| Crystal | Space group | Case | Theory | Remark | Result |
|---|---|---|---|---|---|
| monoclinic Mg2Pd5Ag2Au3 | C2/m, #12 | - | MS-PBEl | doubtful: it includes the strain energy of another functional's geometry | Mg2Pd5Au5–Mg2Pd5Ag5 mixing energy (C2/m endmembers as reference) -13.66 meV per atom |
| tetragonal PrMo2Si2C | P4/mmm, #123 | - | PBEsol+DMFT | - | largest persistent d-electron local moment in the paramagnet 0.121 μB; largest instantaneous d-shell magnetic moment 1.723 μB; ratio of the quasiparticle effective mass to the band mass 1.102 |
| tetragonal Sc3CoZn2 | P4/mmm, #123 | neutral antisite Sc on the Co sublattice (Sc_{Co}), 24-atom simulation cell | BEEF-vdW | - | density of states within about 0.4 eV of the Fermi energy 0.909 states/eV per atom; degree of spin polarisation around EF -1.11 %; largest single-site spin moment (m_max) 0.730 μB |
| Fe5Co3B8 | Cm | Pt substituting for Co (site 1 of 2), 1 in 6 | SevenNet-0 (machine-learned potential) | - | substitutional energy 1.65 eV |
| monoclinic GaAl5P4As2 | Cm, #8 | neutral antisite Ga on the As sublattice (Ga_{As}) (next to 2 Al and 2 Ga), relative to the pure elements, supercell of 36 atoms | PET-OMat-S (machine-learned potential) | - | energy of formation 2.62 eV |
| Hf3Zr2S2Se8 | - | sheet | revTPSS | - | electron affinity 5.08 eV |
| orthorhombic Hf2ZrTaSi2 | Fmm2, #42 | - | DFT-HSE06 | doubtful: it includes the strain energy of another functional's geometry | E_f -0.78 eV/atom |
| inverse spinel magnesium orthotitanate | Imma, #74 | O-site P (P_{O}) (next to 3 Mg and 1 Ti), site fraction 1/16 | MACE-MPA-0 (machine-learned potential) | - | substitutional energy 7.33 eV |
| trigonal Sn2WMoS8 | P3m1, #156 | - | vdW-DF3-opt1 | - | calculated HOMO-LUMO energy gap ΔEHL 0.000 eV |
| tetragonal MgMo4Ir5 | P4/mmm, #123 | (110) surface plane, film thickness 7.8 Å | DFT-r2SCAN | - | work function 4.69 eV |
| pyrochlore indium disilicate | - | Si-site Nb (Nb_{Si}), site fraction 1/8 | DFT-r2SCAN | - | calculated largest Eg near the Fermi energy 2.143 eV; calculated HOMO-LUMO energy gap ΔEHL 0.000 eV |
| hexagonal Tb2NiAs2 | P6_3/mmc, #194 | Ni-site Co (Co_{Ni}), site fraction 1/6 | DFT-PBEsol | - | substitutional energy 0.54 eV |
| rhombohedral Sc2BiSe | R3m, #160 | neutral Sc vacancy (V_{Sc}) (site 2 of 2), relative to the pure elements, supercell of 28 atoms | PET-OMat-S (machine-learned potential) | - | energy of formation 1.53 eV |
| MgY2Zn2Cd2 | C2/m | - | DFT-PBEsol | - | longitudinal sound speed in the polycrystalline material 4.123 km s⁻¹; aggregate shear-wave velocity VS 2.175 km s⁻¹; elastic Debye temperature θD 260.9 K |
| tetragonal Nb3Si2 | P4/mbm, #127 | (100) surface plane, film thickness 10.1 Å | optB88-vdW | - | density of states within about 0.2 eV of the Fermi energy 0.730 states/eV per atom |
| monoclinic Ag2SiTe3 | P2_1/c, #14 | (010) surface plane, film thickness 3.6 Å | WC | - | electron affinity 3.80 eV |